First-principles data

[GAM] (110) RuPt8 surface [I4/mmm], 5.9 Å thick film (remark: doubtful: it includes the strain energy of another functional's geometry): γ_surf = 1.59 J/m^2
[GGA-PBEsol] CsRbTlBi, (010) film, about 9 Å thick (on the ordered crystal's own axes): a-axis lattice constant = 4.777 Å, cell length b = 11.46 Å, average distance from each atom to its closest neighbor = 3.361 Å, height difference Δz between the highest and lowest atoms = 7.335 Å
[r²SCAN+D3(BJ)] BaH4O2Br2 [C2/c], neutral O vacancy, 36-atom cell, from the pure elements: energy of formation = 3.54 eV
[r2SCAN meta-GGA] Ba3LaSn2O9 [P-3m1], neutral La-on-Ba antisite defect (LaBa) (site 2 of 2), supercell of 30 atoms: average nearest-neighbor outward relaxation at the defect site = -0.042 Å, maximum host-atom displacement = 0.251 Å
[optPBE-vdW] (101) Ta4Ir5Zn surface [P4/mmm], 11.4 Å thick film (remark: doubtful: it includes the strain energy of another functional's geometry): γ_surf = 2.80 J/m^2
[r2SCAN meta-GGA] (110) VNi surface [P4/nmm], 10.4 Å thick film: average distance from each atom to its closest neighbor = 2.363 Å, vertical distance between the film's topmost and bottommost nuclei = 8.241 Å, minimum distance between any two atoms = 2.330 Å
[r²SCAN+rVV10] Mg3Ag4Al [R-3m], Cd substituting for Al, 1 in 4: DOS near E_F (about ±0.4 eV) = 0.256 states/eV per atom
[HSE12s] Mg2SeI2, sheet: theoretical widest DOS gap near the Fermi level E_F = 3.501 eV, theoretical electronic gap between occupied and empty levels = 3.501 eV
[r2SCAN meta-GGA] Cd5S4Se [I-4], (100) surface, 4.6 Å film: theoretical E_g^dir = 2.023 eV
[GGA-PBEsol] Ta6WMo [I4/mmm], neutral W-on-Mo antisite defect (WMo), supercell of 32 atoms: DOS near E_F (about ±0.4 eV) = 1.068 states/eV per atom
[HSE06 hybrid DFT] LaIr2Al3 [Cmcm]: theoretical VBM–CBM gap = 0.00 eV
[HSE12s] Nb6MoSn [Pm-3], neutral vacancy on the Nb sublattice (VNb), supercell of 32 atoms: DOS near E_F (about ±0.4 eV) = 0.676 states/eV per atom